First-principles data

Mn2Fe3Si (manganese iron silicide) (P4mm, tetragonal) | r2SCAN | crystallographic density Dx: 7.05 g/cm3 | energy relative to the most stable decomposition products: 62 meV per atom | cohesive energy of the solid: 4.31 eV per atom | density of states at the Fermi level: 0.52 per eV per atom